transition-state theory on r²SCAN+rVV10 gives the reaction CH3S* → CH3* + S* at a full inhibitor layer of methanethiol (bound by MeSH → CH3S* + ½ H2; 8.1 per nm²) on W(110) (clean surface) (A = 1.48 nm² per cell) (remark: this method missed its lab check on layers' densities and losses; a higher saddle may lie on the way; other bonds change too; the product can fall back, so it assumes a further step that takes 1 s; the products may lie far above their lowest places) a log10 of the net rate per site in s⁻¹ at 150 °C, ignoring competing reactions of -1.7, a log10 of the net rate per site in s⁻¹ at 250 °C, ignoring competing reactions of -1.4, a log10 of the net rate per site in s⁻¹ at 350 °C, ignoring competing reactions of -1.1 and a log10 of the net rate per site in s⁻¹ at 450 °C, ignoring competing reactions of -1.0.
r²SCAN+rVV10 with HSE06 band edges predicts that Na on In's site in In3AlAs4 (P-43m) (an ordered alloy) (remark: a further charge may be stable) has a highest stable defect charge state of 0.00 e and a lower end of the stable charge-state range of -2 e.
optB88-vdW//rev-vdW-DF2 gives the reaction Ni(Cp)* → Ni(cyclo[CCHCHCHCH])* + H* on Si-terminated NiSi2(111) (remark: the same calculation in rev-vdW-DF2 missed its lab check) an activation energy (Ea) relative to the adsorbed reactant state of 1.83 eV.
transition-state theory on r²SCAN+rVV10 predicts that tetrakis(dimethylamido)hafnium adsorbed on a full inhibitor layer of benzenethiol (bound by PhSH → C6H5* + S* + ½ H2; 1.9 per nm²) on bare Ru(0001) (1.57 nm² cell) (remark: not checked against measurements; with estimated vibrations) has an Arrhenius E_des for intact molecular desorption at 250 °C of 0.81 eV, a log10 of the attempt frequency for molecular desorption in s⁻¹ at 250 °C of 19.1, a log10(k_des/s⁻¹) for molecular desorption at 150 °C of 9.4, a log10(k_des/s⁻¹) for molecular desorption at 250 °C of 11.2 and a log10(k_des/s⁻¹) for molecular desorption at 350 °C of 12.5.
rev-vdW-DF2//r²SCAN+rVV10 predicts that the reaction [C6H6N]* + Hf(OtBu)4 → OtBu* + [C6H6N]Hf(OtBu)3 (Hf(OtBu)4 = tetrakis(tert-butoxo)hafnium) at a full inhibitor layer of aniline (bound by aniline + OH* → C6H6N* + H2O; 4.2 per nm²), less one molecule per cell, on amorphous HfO2 with 6.7 OH/nm² (A = 1.19 nm² per cell) (remark: not checked against measurements; one patch of a glass that a learned potential made) has an adsorbed-product state energy with respect to the isolated reactants of 1.03 eV and a reaction energy from the separated reactants to the separated products of 0.19 eV.
LC-ωPBE-D3(BJ)/SMD//B3LYP-D4 with no outer waters predicts that the aqueous conversion of [Cu(SO3)(H2O)3] (square pyramidal, doublet, ligand bound by 2 O) to [Cu(SO3)(H2O)4] (trigonal bipyramidal, doublet, ligand bound by 1 S) (balanced by liquid water; ligand, in any protonation state: sulfite) (remark: not checked against measurements) has a standard-state Gibbs free energy change (25 °C) of 4.7 kJ mol⁻¹.
r²SCAN+rVV10 predicts that polar orthorhombic ZrO2 with Si substituting for 6.25% of the cations ((001) film, -1% epitaxial strain, one Zr30Si2O64 SQS supercell) has a cell volume per cation of 33.43 Å³, an average polar anion displacement relative to the fluorite structure of 0.225 angstrom and a mean biaxial stress (tension positive) of -4.1 GPa.
ωB97M-V//r²SCAN+rVV10 predicts that the etch step (*O)2SiF2 + HF(g) → (*O)SiF3 + *OH (HF breaking the Si-O back bond, with a neighbouring group of the surface as the proton's relay) on α-quartz SiO2(0001) with 9.7 geminal silanols per nm² (1.44 nm² cell) (remark: r2SCAN+rVV10 missed its lab check on barriers; a higher saddle may lie on the way; the saddle covers only a later part of the step) has a forward activation barrier starting from the adsorbed reactant of 1.06 eV and a transition state energy with respect to the separated reactants of 0.59 eV.
PBEsol gives the rutile polymorph of TiO2 ((100) film clamped to the lattice of RuO2, space group Pnn2, the ideal rutile cell's axes) (remark: not checked against measurements; undoped rutile TiO2 comes out much too soft) a mean Ti polar displacement along the a axis of 0.000 angstrom, a mean polar off-centring of titanium along the b axis of 0.000 angstrom and a mean Ti polar displacement ⟨uc⟩ of 0.183 angstrom.
binary-encounter-Bethe (BEB) theory on Hartree-Fock orbitals with an ωB97M-V threshold predicts that gaseous InMe(NH3) (name: ammine(methyl)indium) (remark: not checked against measurements) has a peak electron-impact TICS of 11.2 Å² and a peak position of the electron-impact ionization cross section of 68 eV.
r²SCAN gives the (C_Si + F_C) complex in 4H-CSi (4H polytype, charge 0, Cs symmetry, atom: the defect's C, with 3 C as neighbours) a highest single-atom vibrational wavenumber with all other atoms frozen of 782 cm⁻¹, a ν̃_E (intermediate-stiffness axis, all other atoms fixed) of 778 cm⁻¹ and an Einstein wavenumber along the softest principal axis (all other atoms fixed) of 520 cm⁻¹.
optB88-vdW//rev-vdW-DF2 predicts that the surface reaction Rh(cyclo[CH2CH2CHCHCH2CHCHCH])_ads → Rh_ads + cyclo[CH2CH2CHCHCH2CHCHCH]_ads on Rh(211) (remark: this method puts whole depositions too far uphill) has a ΔrE for separately adsorbed species of -0.06 eV.
LAK + Boltzmann transport with a constant mean free path predicts that Ag3Ca5 (I4/mcm, #140) (r2SCAN-optimized geometry) (remark: the same calculation in r2SCAN missed its lab check) has an ordinary RH at 295 K (H ∥ a, low-field limit, negative if electron-like) of -7.20 ×10⁻¹⁰ m³/C, an ordinary weak-field Hall coefficient at 295 K with the field along the c axis (negative for electron-like carriers) of 0.911 ×10⁻¹⁰ m³/C and a direction-averaged ordinary low-field Hall coefficient RH at 295 K (negative for electrons) of -4.50 ×10⁻¹⁰ m³/C.
HSE06 gives Dy-substituted polar orthorhombic HfO2 with Dy on 18.8% of cation sites and 4.69% of the O sites vacant to compensate it (relaxed lattice parameters and positions (zero stress), one Hf26Dy6O61 SQS, no configurational averaging) (remark: not checked against measurements; the polar phase is strongly distorted) a Hill average of the bulk modulus, KH of 203 GPa and a GH of 90 GPa.
r²SCAN + SOC + Boltzmann transport with a constant mean free path predicts that YRh2B2C (I4/mmm) (r2SCAN structure) (remark: the same calculation in r2SCAN missed its lab check) has a nH(295 K) from the magnitude of the mean Hall coefficient of 1.94 ×10²² cm⁻³ and a Hall mobility at 295 K divided by the mean free path in nm of 2.31 cm2/V·s.
rev-vdW-DF2 gives the reaction Mo(NO)* → Mo* + NO* on Mo(321) (remark: this method puts whole depositions too far uphill; a ligand is bound by another atom than usual) a ΔrE for separately adsorbed species of 0.23 eV.
RPBE//rev-vdW-DF2 predicts that *Ta(C2H5)F4 → *Ta(C2H4)F4 + *H on Al3Ta(110) (Al-terminated) (remark: this method puts whole depositions too far uphill) has a ΔrE for separately adsorbed species of 0.23 eV.
HSE06-D3(BJ)//r²SCAN+rVV10 predicts that the reaction Mg(NMe2)2* → Mg vacancy + Mg(NMe2)2(g) at a top Mg atom (originally bonded to 5 Cl) on MgCl2(10-14) slab (surface area of 1.56 nm² per cell) (remark: not checked against measurements) has a ΔE_des of the etch product of 4.33 eV.
rev-vdW-DF2 gives the dissociation of adsorbed CH3N(CH)CH2 into adsorbed CH3N(C)CH2 and H on Ir(111) (remark: this method missed its lab check) an activation energy (Ea) relative to the adsorbed reactant state of 0.74 eV.
rev-vdW-DF2 gives the reaction Co(CO)3(NO)(g) + 2/3 Si3H8(g) → CoSi2(s) + 3 CO(g) + 8/3 H2(g) + NO(g) (remark: this method missed its lab check, putting depositions too far uphill) a reaction energy without zero-point or thermal corrections of 1.96 eV, a Gibbs reaction energy at 200 °C, all gases at 1 bar each of -1.18 eV, a Gibbs reaction energy at 300 °C, all gases at 1 bar each of -1.77 eV and a Gibbs reaction energy at 400 °C, all gases at 1 bar each of -2.36 eV.
ωB97M-V/SMD//B3LYP-D4 with 12 explicit outer waters plus a DLPNO-CCSD(T) correction found without them gives the aqueous equilibrium [Al(H2O)6]³⁺ + H2PO2⁻ ⇌ [Al(H2PO2)(H2O)5]²⁺ + H2O (ligand, in any protonation state: hypophosphite) (remark: the same calculation in ωB97M-V/SMD missed its lab check; the method's mean absolute error on like measurements is 2.3 log units) a log10 of the stability constant at 25 °C of 4.2.
HSE06 on r²SCAN geometries gives an O atom (bonded to 2 Ga and 1 Zn; 2.94 Å from the defect) at an O vacancy (charge 0; the missing O was bonded to 1 In, 1 Ga and 2 Zn; nearest metals In at 1.6 Å, Zn at 1.8 Å, Ga at 2.3 Å, Zn at 2.8 Å and Ga at 3.4 Å) in amorphous InGaZnO4 (cooled at 270 K/ps) (remark: such values missed their lab check; a learned potential made the glass) a C_Q (e²qQ/h) of ¹⁷O of 5.72 MHz.
r²SCAN ΔSCF on HSE06 geometries predicts that an O atom (bonded to 3 Al at 1.76 to 1.84 Å; 2.2 Å from the defect's centre; 3.6 Å into the amorphous Al2O3 from the interface) at an O vacancy (charge 0; 5.1 Å into the amorphous Al2O3 from the interface) in a stack of amorphous Al2O3/amorphous InGaZn4O7 heterostructure (remark: atoms' shifts narrowly missed their lab check; one small model of the interface) has a XPS binding-energy shift of O 1s from the same atom's defect-free value of 0.20 eV.
RPBE//rev-vdW-DF2 gives conversion of adsorbed cyclo[CCHCHCHCH] to adsorbed CHCHCHCHC on RhAl(110) terminated by both Al and Rh (remark: the saddle has no imaginary mode on a rigid slab) an activation energy (Ea) relative to the adsorbed reactant state of 1.19 eV.
DD-PBE0 on r²SCAN geometries gives a-SiO2 with one OH per six Si and one extra La atom (+2 charge state, Fermi level at the middle of the gap, averaged over supercells using the most stable site in each) (remark: not checked against measurements; the glass is a bond-switching model; charge or spin leaves the guest in some cells) an insertion energy relative to an isolated La atom of -6.37 eV.
r²SCAN+rVV10 predicts that the reaction H(g) + H* → H2(g) (abstraction by a radical) at a surface Si atom on H-terminated Si0.5Ge0.5(001)-(2×1) at the in-plane lattice parameter of Si (−2.0% strain) (A = 2.36 nm² per surface cell) (remark: not checked against measurements; one random arrangement of the alloy) has a reaction energy from separated reactants to separated products of -1.15 eV, a reaction energy to the adsorbed product state, referenced to the separated reactants, before desorption of -1.18 eV and a desorption energy of the gaseous product of 0.02 eV.
transition-state theory on HSE06-D3(BJ)//r²SCAN+rVV10 with a CCSD(T) cluster correction predicts that the etch step (*Si)Si(OH)3 + H2O(g) + H2O(g) → *SiH + H2O(g) + Si(OH)4(g) (H2O breaking the last Si-Si back bond, with a second H2O as the proton's relay; once the site has reacted with 2 H2O) on Si(111), with one H on each top Si atom (1.15 nm² cell) (remark: r2SCAN+rVV10 missed its lab check on barriers) has a log10 of the rate constant of crossing the barrier in s⁻¹ (from an intermediate, 25 °C) of -13.0, a log10 of the rate constant of crossing the barrier in s⁻¹ (from an intermediate, 250 °C) of -2.8 and a log10 of the rate constant of crossing the barrier in s⁻¹ (from an intermediate, 600 °C) of 2.6.
PBEsol ΔSCF on r²SCAN geometries gives a Hf atom (bonded to 4 O at 1.94 to 2.14 Å and 1 Pt at 2.63 Å; 2.3 Å into the amorphous HfO2 from the electrode's outer plane) in a stack of a-HfO2 with Pt(111) top and bottom electrodes (remark: atoms' shifts narrowly missed their lab check; one small model of the interface; the stack has a lower, rebuilt form; the shift's zero is unsure by a few tenths of an eV; the frozen core made Hf's shifts 21% too large in test molecules) a core-level shift (CLS) of Hf 4f from its mean binding energy in amorphous HfO2 between 3 and 5.5 Å from the metal of -0.54 eV, an initial-state contribution to the Hf 4f core-level shift relative to the mean line in the amorphous HfO2 at 3 to 5.5 Å from the metal of -0.09 eV and an electronic relaxation contribution to the Hf 4f BE shift vs. the average over hafnium atoms 3 to 5.5 Å from the metal in amorphous HfO2 of -0.45 eV.
ωB97M-V without VV10//ωB97X-D3(BJ) gives gaseous CHFBr2 (name: dibromofluoromethane) a total dipole moment of 1.14 D and a mean static electronic polarisability of 8.71 Å³.
HSE06 on r²SCAN geometries predicts that an O atom (bonded to 1 In and 3 Zn; 2.71 Å from the defect) at an O vacancy holding one H (charge +1; as H on metal; the missing O was bonded to 1 Ga and 3 Zn; nearest metals Zn at 1.7 Å, Zn at 1.9 Å, Zn at 2.2 Å, Ga at 2.9 Å and Zn at 2.9 Å) in amorphous multicomponent oxide with In, Ga and Zn cations in a mole ratio of 1:3:6 (remark: such values missed their lab check; a learned potential made the glass) has a C_Q (e²qQ/h) of ¹⁷O of 1.55 MHz.
r²SCAN gives InP (F-43m, #216) (sheared along [11-2] on (111), cell otherwise free to relax) (remark: not checked against measurements) an engineering shear strain at peak shear stress of 38.5 %.
scalar-relativistic r²SCAN gives a neutral Sn atom interacting with a neutral Re atom in vacuum (lowest electronic state found, unrestricted calculation) (remark: spin-contaminated, so the true ground state's may differ) a net number of unpaired electrons at 0.45 Å of 1, a net number of unpaired electrons at 1.5 Å of 1, a net number of unpaired electrons at 2.2 Å of 3 and a net number of unpaired electrons at 2.4 Å of 3.